1. monoclinic potassium ruthenium oxide (KRuO$_{3}$) (space group P2$_{1}$/m): DFT-r2SCAN volume 14.2 Å³ per atom
2. trigonal ordered Ga$_{0.5}$Al$_{0.5}$N (space group P3m1): MS2 volume 10.8 Å³ per atom